In2Ga5PSb6 (R3m, No. 160) (+2.4% uniaxial strain along [0001]) was studied in PBEsol, where its volume equals 29.4 Å³/atom.
Within HSE06, Zr2TiCu3 (P4/mmm, No. 123) is found to have a volume of 16.6 Å³/atom.